SCAN+rVV10 predicts that Mg5InZn (P4/mmm) has a formation energy of -0.08 eV/atom.